{"compound": "a-Si3N4 with an areal density of 4.3 per nm² for NH2 and 4.3 per nm² for NH", "system": "reaction N-H* + MoO2Cl2 → N-MoO2Cl* + HCl at a full inhibitor layer of HCOOH (bound by HCOOH + NH2* → CHO2* + NH3; 4.3 per nm²), 1.16 nm² supercell, gas pressure 10 Pa", "method": "transition-state theory on optB88-vdW//r2SCAN+rVV10", "remark": "not checked against measurements; an unconfirmed saddle; its edge-sharing tetrahedra may be unusually reactive; one patch of a glass that a learned potential made; the slab has a lower form; with estimated vibrations", "log10[k(400 °C)/s⁻¹] for the adsorbed precursor state reacting": 4.7}
{"compound": "clean W(110) surface", "system": "reaction [C2H3O2]* + AlMe2(OiPr) → Me* + [C2H3O2]AlMe(OiPr)* (AlMe2(OiPr) = isopropoxodimethylaluminium) at a full inhibitor layer of acetic acid (bound by AcOH → C2H3O2* + ½ H2; 7.4 per nm²), less one molecule per cell,, 1.48 nm² supercell, gas pressure 10 Pa", "method": "transition-state theory on rev-vdW-DF2//r2SCAN+rVV10", "remark": "not checked against measurements; with estimated vibrations", "log10[k(250 °C)/s⁻¹] for the adsorbed precursor state reacting": -11.3}
{"compound": "amorphous SiO2 with 4.1 OH per nm²", "system": "reaction O-[C5H15N2Si]* + HfCl4 → O-HfCl3* + [C5H15N2Si]Cl at a full inhibitor layer of tris(dimethylamino)(methyl)silane (bound by SiMe(NMe2)3 + H* → SiC5H15N2* + C2H7N; 1.4 per nm²), less one molecule per cell,, 1.45 nm² cell, gas at 10 Pa", "method": "transition-state theory on optB88-vdW//r2SCAN+rVV10", "remark": "not checked against measurements; one patch of a glass that a learned potential made; the slab has a lower form; with estimated vibrations", "log10[k(250 °C)/s⁻¹] for the adsorbed precursor state reacting": -5.0}
{"compound": "MoF6 → MoF5* + F* product state on amorphous HfO2 with 6.7 OH/nm² (relaxed, with one surface O detached and bound to Mo)", "system": "reaction MoOF5* + H2 → MoHF5(OH)*, 1.19 nm² supercell, gas pressure 10 Pa", "method": "transition-state theory on rev-vdW-DF2//r2SCAN+rVV10", "remark": "not checked against measurements; one patch of a glass that a learned potential made; the precursor's own reaction is doubtful; with estimated vibrations", "log10[k(250 °C)/s⁻¹] for the adsorbed precursor state reacting": -7.4}
{"compound": "amorphous Al2O3 with 7.2 OH per nm²", "system": "reaction tBuCOOH → O2CtBu* + H* (by O-H scission; tBuCOOH = pivalic acid), 1.11 nm² cell, gas at 10 Pa", "method": "transition-state theory on rev-vdW-DF2//r2SCAN+rVV10", "remark": "this method missed its lab check on sticking probabilities; includes a surface proton's move; one patch of a glass that a learned potential made; the slab has a lower form; with estimated vibrations", "log10[k(250 °C)/s⁻¹] for the adsorbed precursor state reacting": 9.9}
{"compound": "model native oxide of Cu: Cu2O(100), bridging OH coverage 5.6 per nm²", "system": "reaction [C5H7O2]* + MoCl5 → Cl* + [C5H7O2]MoCl4* at a full inhibitor layer of acetylacetone (enol) (bound by Hacac + OH* → C5H7O2* + H2O; 2.8 per nm²), less one molecule per cell,, 1.43 nm² supercell, gas pressure 10 Pa", "method": "transition-state theory on rev-vdW-DF2//r2SCAN+rVV10", "remark": "not checked against measurements; its electronic state is in doubt; with estimated vibrations", "log10[k(400 °C)/s⁻¹] for the adsorbed precursor state reacting": 2.8}
{"compound": "clean Ru(0001) surface", "system": "reaction [C5H14NSi]* + Ta(NtBu)(NMe2)3 → NMe2* + [C5H14NSi]Ta(NtBu)(NMe2)2* (Ta(NtBu)(NMe2)3 = (tert-butylimido)tris(dimethylamido)tantalum) at a full inhibitor layer of (dimethylamino)trimethylsilane (bound by SiMe3(NMe2) → SiC5H14N* + ½ H2; 1.9 per nm²), 1.57 nm² supercell, gas pressure 10 Pa", "method": "transition-state theory on optB88-vdW//r2SCAN+rVV10", "remark": "not checked against measurements; from a constrained structure, not a true saddle; with estimated vibrations", "log10[k(250 °C)/s⁻¹] for the adsorbed precursor state reacting": -15.7}
{"compound": "(110)-oriented Mo with a (2×1) superstructure of O in threefold hollows (one O per two surface Mo atoms)", "system": "reaction H2 → H* + H* (with one H going to the surface's O), 1.12 nm² supercell, gas pressure 10 Pa", "method": "transition-state theory on optB88-vdW//r2SCAN+rVV10", "remark": "r2SCAN+rVV10 missed its lab check on barriers; with estimated vibrations", "log10[k(250 °C)/s⁻¹] for the adsorbed precursor state reacting": 6.7}
{"compound": "H/4H-SiC(0001) (one H on every first-layer Si)", "system": "reaction Si-H* + SiMe3(NMe2) → Si-NMe2* + SiHMe3 (SiMe3(NMe2) = (dimethylamino)trimethylsilane), 0.98 nm² supercell, gas pressure 10 Pa", "method": "transition-state theory on optB88-vdW//r2SCAN+rVV10", "remark": "r2SCAN+rVV10 missed its lab check on sticking probabilities; on the hexagonally stacked one of this polytype's two terraces; with estimated vibrations", "log10[k(250 °C)/s⁻¹] for the adsorbed precursor state reacting": -24.1}